DFT results

amorphous SiO2 with 4.1 OH per 100 Å² of surface, reaction O-[C3H9Si]* + Si2Cl6 → O-Si(SiCl3)Cl2* + [C3H9Si]Cl at a full inhibitor layer of (dimethylamino)trimethylsilane (bound by SiMe3(NMe2) + H* → SiC3H9* + C2H7N; 2.8 per nm²), less one molecule per cell,, lateral cell area 1.45 nm², under 10 Pa of gas / transition-state theory on HSE06-D3(BJ)//r²SCAN+rVV10 (remark: not checked against measurements; a higher saddle may lie on the way; one patch of a glass that a learned potential made; the slab has a lower form; with estimated vibrations) / log10 of the net turnover frequency in s⁻¹ at 250 °C, neglecting competing reactions -20.2 / log10 of the net turnover frequency in s⁻¹ at 400 °C, neglecting competing reactions -16.0 / log10 of the net turnover frequency in s⁻¹ at 550 °C, neglecting competing reactions -13.3
a-Si3N4 slab terminated by NH2 (4.3 nm⁻²) and NH (4.3 nm⁻²), reaction N-H* + HfCl4 → N-HfCl3* + HCl at a full inhibitor layer of benzotriazole (bound by benzotriazole + NH2* → C6H4N3* + NH3; 3.4 per nm²), lateral cell area 1.16 nm², under 10 Pa of gas / transition-state theory on optB88-vdW//r²SCAN+rVV10 (remark: not checked against measurements; from a constrained structure, not a true saddle; its edge-sharing tetrahedra may be unusually reactive; one patch of a glass that a learned potential made; the slab has a lower form; with estimated vibrations) / log10 of the net turnover frequency in s⁻¹ at 150 °C, neglecting competing reactions -16.0 / log10 of the net turnover frequency in s⁻¹ at 250 °C, neglecting competing reactions -13.3 / log10 of the net turnover frequency in s⁻¹ at 350 °C, neglecting competing reactions -11.5
bare (0001) face of ruthenium, reaction [C5HF6O2]* + Ru(EtCp)2 → EtCp* + [C5HF6O2]Ru(EtCp)* (Ru(EtCp)2 = bis(ethylcyclopentadienyl)ruthenium) at a full inhibitor layer of hexafluoroacetylacetone (enol) (bound by Hhfac → C5HO2F6* + ½ H2; 2.5 per nm²), lateral cell area 1.57 nm², under 10 Pa of gas / transition-state theory on r²SCAN+rVV10 (remark: not checked against measurements; from a constrained structure, not a true saddle; the final products' energy is unknown; with estimated vibrations) / log10 of the net turnover frequency in s⁻¹ at 150 °C, neglecting competing reactions -67.0 / log10 of the net turnover frequency in s⁻¹ at 250 °C, neglecting competing reactions -54.5 / log10 of the net turnover frequency in s⁻¹ at 350 °C, neglecting competing reactions -46.0